Calculated properties

formula; symmetry; system; theory; remark; result
TeSe2; C2; biaxially strained by -2.25% in the (010) plane, cell otherwise fixed; r²SCAN+D3(BJ); -; "E_strain 7.283 meV per atom; average in-plane stress (tensile positive) -1.834 GPa"
BaTeSe2; P4mm; -2% biaxial strain in the (001) plane; PBEsol; -; "E_strain 11.55 meV per atom; average in-plane stress (tensile positive) -3.157 GPa"
Na2Ga2O2SSe; Pm; (001)-plane biaxial strain: +1%; PBEsol; -; "E_strain 1.062 meV per atom; average in-plane stress (tensile positive) 0.883 GPa"
SnGeBi2Te5; R3m; [1-100] axis strained uniaxially by +2.4%; vdW-DF3-opt1; -; "E_strain 2.631 meV per atom; σ_uniaxial (tensile > 0) 1.128 GPa"
LuIr; P63/mmc; [0001] axis strained uniaxially by +2.4%; MACE-MPA-0 (machine-learned potential); doubtful: it relaxed to a cell whose proportions differ from the given one's by over 8%; "E_strain 4.229 meV per atom; σ_uniaxial (tensile > 0) 2.628 GPa"
In2C3N6; C2/m; [100] axis strained uniaxially by -3%; PBEsol; -; "E_strain 2.384 meV per atom; σ_uniaxial (tensile > 0) -2.177 GPa"
9R-BaRuO3; -; [11-20] axis strained uniaxially by -3.6%; PET-OMat-S (machine-learned potential); -; "E_strain 7.769 meV per atom; σ_uniaxial (tensile > 0) -5.057 GPa"
chalcopyrite MgSiAs2; -; (001)-plane biaxial strain: +3%; r2SCAN; -; "E_strain 9.105 meV per atom; average in-plane stress (tensile positive) 2.032 GPa"
ZnO; R3m; +4.5% [0001] uniaxial strain, lateral dimensions fixed; PBEsol; -; "E_strain 14.33 meV per atom; σ_uniaxial (tensile > 0) 9.855 GPa"
La2SeF2Cl2; R-3m; [1-100] axis strained uniaxially by -2.4%; LDA; -; "E_strain 4.504 meV per atom; σ_uniaxial (tensile > 0) -2.835 GPa"
β-Sn; I41/amd; +3% uniaxial strain along [110], other dimensions held; GFN1-xTB (tight binding); -; "E_strain 9.856 meV per atom; σ_uniaxial (tensile > 0) 4.641 GPa"
antiperovskite Ca3SnO; Pm-3m; [111] axis strained uniaxially by -4.5%; PBEsol; -; "E_strain 18.45 meV per atom; σ_uniaxial (tensile > 0) -6.053 GPa"
scheelite-type SrMoO4; I41/a; +0.75% biaxial strain in the (001) plane; PBEsol; -; "E_strain 0.691 meV per atom; average in-plane stress (tensile positive) 1.013 GPa"
Ti6IrBi; Pm-3; +0.5% biaxial strain in the (001) plane; PET-OMat-S (machine-learned potential); -; "E_strain 0.664 meV per atom; average in-plane stress (tensile positive) 1.188 GPa"
rock salt InTe; -; [111] axis strained uniaxially by -3%; CHGNet 0.3.0 (machine-learned potential); -; "E_strain 0.014 meV per atom; σ_uniaxial (tensile > 0) -0.023 GPa"
SnPtS3Se; Cm; +2% uniaxial strain along [001]; rVV10; -; "E_strain 3.030 meV per atom; σ_uniaxial (tensile > 0) 2.185 GPa"